{"formula": "gas-phase dissociative ionization e⁻ + GeH2Et → GeHEt + H⁺ + 2 e⁻", "xc": "CCSD(T)//ωB97X-D3(BJ)", "remark": "not checked against measurements", "thermodynamic energy threshold E_thr at 0 K [eV]": 15.99}
{"formula": "gas-phase ion-pair formation e⁻ + AlH3(NCMe) → AlH3⁻ + MeCN⁺ + e⁻", "case": "NCMe: acetonitrile", "xc": "B2GP-PLYP-D3(BJ)//ωB97X-D3(BJ)", "remark": "not checked against measurements", "thermodynamic energy threshold E_thr at 0 K [eV]": 12.67}
{"formula": "dissociative electron attachment to gas-phase GeHBr2 yielding Br⁻ and GeHBr", "xc": "CCSD(T)//ωB97X-D3(BJ)", "remark": "not checked against measurements", "thermodynamic energy threshold E_thr at 0 K [eV]": -1.31}
{"formula": "the gas-phase dissociative ionization e⁻ + TiClI → TiCl + I⁺ + 2 e⁻", "xc": "r²SCAN-D4//ωB97X-D3(BJ)", "remark": "not checked against measurements; includes a large, rough spin-orbit shift", "thermodynamic energy threshold E_thr at 0 K [eV]": 13.95}
{"formula": "gas-phase ion-pair formation e⁻ + InH2(OEt) → InH(OEt)⁺ + H⁻ + e⁻", "xc": "ωB97M-V//ωB97X-D3(BJ)", "remark": "not checked against measurements", "thermodynamic energy threshold E_thr at 0 K [eV]": 8.98}
{"formula": "gas-phase dissociative electron attachment e⁻ + Hacnac → acnac + H⁻", "case": "parent molecule: 4-methylamino-3-penten-2-one, acnac: the neutral radical of the 4-methylamino-3-penten-2-onato ligand", "xc": "CCSD(T)//ωB97X-D3(BJ)", "remark": "not checked against measurements", "thermodynamic energy threshold E_thr at 0 K [eV]": 3.32}
{"formula": "AlI⁻ formation by electron attachment to gas-phase AlClI with loss of a neutral chlorine atom", "xc": "B2GP-PLYP-D3(BJ)//ωB97X-D3(BJ)", "remark": "not checked against measurements", "thermodynamic energy threshold E_thr at 0 K [eV]": 2.65}
{"formula": "gas-phase dissociative electron attachment e⁻ + HfCl2(OiPr) → HfCl(OiPr)⁻ + Cl", "xc": "B2GP-PLYP-D3(BJ)//ωB97X-D3(BJ)", "remark": "not checked against measurements", "thermodynamic energy threshold E_thr at 0 K [eV]": 4.42}
{"formula": "gas-phase dissociative electron attachment e⁻ + GaMe2(NHMe) → GaMe2 + NHMe⁻", "xc": "PBE0-D3(BJ)//ωB97X-D3(BJ)", "remark": "not checked against measurements", "thermodynamic energy threshold E_thr at 0 K [eV]": 3.25}
{"formula": "the gas-phase dissociative ionization e⁻ + TeHCl → TeH⁺ + Cl + 2 e⁻", "xc": "B2GP-PLYP-D3(BJ)//ωB97X-D3(BJ)", "remark": "not checked against measurements", "thermodynamic energy threshold E_thr at 0 K [eV]": 11.39}
{"formula": "the gas-phase dissociative electron attachment e⁻ + AsFBr → AsF⁻ + Br", "xc": "r²SCAN-D4//ωB97X-D3(BJ)", "remark": "not checked against measurements", "thermodynamic energy threshold E_thr at 0 K [eV]": 1.90}
{"formula": "gas-phase dissociative ionization e⁻ + n-C4H10 → nPr + CH3⁺ + 2 e⁻", "case": "parent molecule: butane", "xc": "r²SCAN-D4//ωB97X-D3(BJ)", "thermodynamic energy threshold E_thr at 0 K [eV]": 13.53}
{"formula": "dissociative electron attachment to gas-phase TaCl4(OSiH3) producing TaCl4⁻ and SiH3O", "xc": "B2GP-PLYP-D3(BJ)//ωB97X-D3(BJ)", "remark": "not checked against measurements; a ground state's spin is unsure", "thermodynamic energy threshold E_thr at 0 K [eV]": 3.20}
{"formula": "gas-phase dissociative ionization e⁻ + SnMe2(NH2) → SnMe(NH2) + CH3⁺ + 2 e⁻", "xc": "r²SCAN-D4//ωB97X-D3(BJ)", "remark": "not checked against measurements", "thermodynamic energy threshold E_thr at 0 K [eV]": 11.33}
{"formula": "dissociative electron attachment to gas-phase GaCl2 yielding Cl⁻ and GaCl", "xc": "r²SCAN-D4//ωB97X-D3(BJ)", "remark": "not checked against measurements", "thermodynamic energy threshold E_thr at 0 K [eV]": -1.33}
{"formula": "gas-phase ion-pair formation e⁻ + SiH3(OSiMe3) → SiH2(OSiMe3)⁺ + H⁻ + e⁻", "xc": "B2GP-PLYP-D3(BJ)//ωB97X-D3(BJ)", "remark": "not checked against measurements", "thermodynamic energy threshold E_thr at 0 K [eV]": 9.95}
{"formula": "gas-phase ion-pair formation e⁻ + MoMeF4 → MoF4⁻ + CH3⁺ + e⁻", "xc": "CCSD(T)//ωB97X-D3(BJ)", "remark": "not checked against measurements", "thermodynamic energy threshold E_thr at 0 K [eV]": 9.16}
{"formula": "dissociative electron attachment to gas-phase InCl(OH)2 yielding Cl⁻ and In(OH)2", "xc": "B2GP-PLYP-D3(BJ)//ωB97X-D3(BJ)", "remark": "not checked against measurements", "thermodynamic energy threshold E_thr at 0 K [eV]": 0.20}
{"formula": "the gas-phase dissociative electron attachment e⁻ + ZnMe(NHMe) → ZnMe⁻ + NHMe", "xc": "B2GP-PLYP-D3(BJ)//ωB97X-D3(BJ)", "remark": "not checked against measurements", "thermodynamic energy threshold E_thr at 0 K [eV]": 2.48}
{"formula": "gas-phase ion-pair formation e⁻ + MnCp(OH) → MnCp⁺ + OH⁻ + e⁻", "xc": "PBE0-D3(BJ)//ωB97X-D3(BJ)", "remark": "not checked against measurements", "thermodynamic energy threshold E_thr at 0 K [eV]": 9.17}
{"formula": "the gas-phase dissociative electron attachment e⁻ + PbF4 → PbF3⁻ + F", "xc": "PBE0-D3(BJ)//ωB97X-D3(BJ)", "remark": "not checked against measurements", "thermodynamic energy threshold E_thr at 0 K [eV]": -1.98}
{"formula": "O⁻ formation from gaseous N2O by electron-induced ion-pair dissociation, leaving N2⁺", "case": "parent molecule: nitrous oxide", "xc": "B2GP-PLYP-D3(BJ)//ωB97X-D3(BJ)", "remark": "not checked against measurements", "thermodynamic energy threshold E_thr at 0 K [eV]": 15.89}
{"formula": "the gas-phase dissociative electron attachment e⁻ + TaHF → TaH + F⁻", "xc": "B2GP-PLYP-D3(BJ)//ωB97X-D3(BJ)", "remark": "not checked against measurements; includes a large, rough spin-orbit shift; a ground state's spin is unsure", "thermodynamic energy threshold E_thr at 0 K [eV]": 2.99}
{"formula": "dissociative electron attachment to gas-phase TiF2(OH)2 yielding F⁻ and TiF(OH)2", "xc": "CCSD(T)//ωB97X-D3(BJ)", "remark": "not checked against measurements", "thermodynamic energy threshold E_thr at 0 K [eV]": 2.45}